The Ag_Ru defect in cubic La1 Pd1 Ru1 Y1 (No. 216) (on 1 of 8 sublattice sites) was studied in HSE06 (remark: doubtful), where its substitutional energy equals -0.15 eV. Within r2SCAN+rVV10, orthorhombic Hf2 Mg3 Ni3 Zr1 (No. 38) is found to have a N(E) within ~0.4 eV of E_F of 0.768 states/eV per atom and an energy of mixing ΔE_mix (reference states: MgZrNi and MgHfNi, both in space group P-62m) of 0.151 meV per atom. The Si_As defect (site 3 of 5) in monoclinic Al2 As5 B4 P1 (No. 8) (on 1 of 15 sublattice sites) was studied in vdW-DF2, where its substitutional energy equals 0.18 eV. Within r2SCAN+SOC, the Zr_i^× defect in trigonal ordered Hf1.5Zr0.5N (No. 164) (36 atoms per supercell, pure elements as reference) (remark: doubtful: it includes the strain energy of another functional's geometry) is found to have a defect formation enthalpy ΔH_f of 6.32 eV. hexagonal Ag3 La1 Zn2 (No. 194) was studied in PBEsol, where its min. optical phonon freq. at Γ (imag. as negative) equals 29.03 cm-1. Within PBEsol, the O_i^× defect in rhombohedral ordered BaMg1.5Zn0.5 (No. 166) (24 atoms per supercell, pure elements as reference) is found to have a defect formation enthalpy ΔH_f of -4.55 eV. The V_S^× defect (site 1 of 6) in monoclinic Ag2 In2 S6 Si1 (No. 9) (44-atom supercell) was studied in HSE06, where its avg. 1NN radial relaxation around the defect (+ outward, − inward) equals 0.249 Å and its largest displacement of a host atom equals 0.908 Å. Within optPBE-vdW, the Li_Cu defect (site 2 of 2) in famatinite-type Cu3AsSe4 (on 1 of 12 sublattice sites) is found to have a N(E) within ~0.4 eV of E_F of 0.478 states/eV per atom. Within r2SCAN, the (100) surface of tetragonal Al1 Ba1 Mg1 Pt2 (No. 119) (film thickness 4.3 Å) (remark: doubtful) is found to have a N(E) within ~0.2 eV of E_F of 0.547 states/eV per atom. Within r2SCAN+D3(BJ)+SOC, the (110) surface of tetragonal C1 Hf4 N3 (No. 123) (film thickness 6.8 Å) (remark: doubtful: it includes the strain energy of another functional's geometry) is found to have a surface energy per unit area of 2.01 J/m^2. The (010) surface of orthorhombic Nb5 Ni1 (No. 65) (film thickness 13.2 Å) was studied in r2SCAN, where its surface energy per unit area equals 2.48 J/m^2. Within PBEsol, trigonal C2 Nb1 Ta2 W1 (No. 156) is found to have a calculated band-gap energy of 0.00 eV. Within r2SCAN, the (110) surface of tetragonal Ga1 Pd1 Y2 (No. 123) (film thickness 12.4 Å) is found to have a surface energy per unit area of 1.14 J/m^2. tetragonal Al2 Co3 W1 (No. 123) was studied in PBEsol (remark: without LO-TO splitting), where its top zone-centre optical mode equals 390 cm-1. tetragonal Cl2 Cr1 F4 La1 (No. 139) was studied in r2SCAN+rVV10, where its magnetic moment equals 0.38 Bohr magnetons per atom. The (10-10) surface of hexagonal Ga3 Mg3 Pd1 Pt2 (No. 189) (film thickness 12.0 Å) was studied in HSEsol (remark: doubtful: it includes the strain energy of another functional's geometry), where its surface energy per unit area equals 1.38 J/m^2. Within PBEsol, the V_Se^× defect (site 2 of 2) in a sheet of Mo4 S5 Se2 Te1 (36-atom supercell) (remark: doubtful) is found to have an ionization potential (IP) of 5.32 eV. Within PET-OMat-S (machine-learned potential), monoclinic Co2 Cu4 Ge1 O10 Si1 (No. 8) is found to have a shear sound speed (polycrystalline) of 2.734 km/s and a Debye temperature derived from elastic moduli of 399.2 K. Within MACE-MPA-0 (machine-learned potential), tetragonal Cs3 O4 Tc1 (No. 121) is found to have a ΔH_f of -1.64 eV/atom. The (110) surface of tetragonal In1 Sr4 Zn1 (No. 123) (film thickness 5.6 Å) was studied in SevenNet-0 (machine-learned potential), where its surface energy per unit area equals 0.24 J/m^2. Within r2SCAN+D3(BJ), tetragonal Pb1 Yb1 (No. 123) (remark: doubtful) is found to have a N(E) within ~0.2 eV of E_F of 0.337 states/eV per atom and a mean Fermi speed of 10.90 10⁵ m/s. The N_O defect in PbFCl-type YOCl (on 1 of 8 sublattice sites) was studied in r2SCAN, where its substitutional energy equals 5.92 eV. Within PBEsol+DMFT, rhombohedral Co1 Fe1 Ni1 Pt1 (No. 160) is found to have a highest long-lived on-site d-electron moment in the paramagnetic (PM) phase of 2.283 μB and a maximum instantaneous local moment of a d shell of 2.639 μB. Within HSE06, the (001) surface of cubic In1 Rh4 Se8 (No. 216) (film thickness 10.5 Å) (remark: doubtful: it includes the strain energy of another functional's geometry) is found to have a surface energy per unit area of 0.34 J/m^2. Within PBEsol, rhombohedral Hf1 N8 Ti4 Zr3 (No. 160) is found to have a ΔH_f of -1.88 eV/atom. The (0001) surface of Ag3Sn (P63/mmc) (4.7 Å film) was studied in LDA, where its calculated band-gap energy equals 0.00 eV. As measured, bulk Ag3Sn (Pmmn) has a band gap of 0 eV (a metal, no gap). Within r2SCAN, trigonal Ca1 I6 K1 Sb1 (No. 149) is found to have a ΔH_f of -1.32 eV/atom. monoclinic Co16 Ni2 P9 (No. 8) (dopant pair: middle) was studied in r2SCAN, where its N(E) within ~0.4 eV of E_F equals 0.538 states/eV per atom, its electron spin polarization in an energy window around E_F equals -44.34 %, its total magnetic moment per cell equals 8.32 μB, its max. atomic spin moment m_s equals 1.490 μB and its pairwise interaction energy ΔE_int (positive = repulsive) equals 0.013 eV. Within SevenNet-0 (machine-learned potential), the (100) surface of LaAgGa2Al (I-4m2) (8.5 Å film) is found to have a surface energy per unit area of 0.88 J/m^2. Within OFR2, orthorhombic Nb4 Pb1 Ta4 (No. 44) (remark: doubtful: it includes the strain energy of another functional's geometry) is found to have an energy of mixing ΔE_mix (reference states: Nb8Pb and Ta8Pb, both in space group I4/mmm) of -6.440 meV per atom. The Mn_Zr defect in B1 ZrC (on 1 of 16 sublattice sites) was studied in HSE06, where its N(E) within ~0.4 eV of E_F equals 0.105 states/eV per atom, its electron spin polarization in an energy window around E_F equals 2.54 %, its total magnetic moment per cell equals 2.825 μB and its max. atomic spin moment m_s equals 3.478 μB. The (110) surface of CaO4 (P2/m) (9.1 Å film) was studied in vdW-DF3-opt2 (remark: doubtful: the average over energy may be far from the value at the Fermi level itself, and can even change the other way), where its N(E) within ~0.2 eV of E_F equals 1.235 states/eV per atom.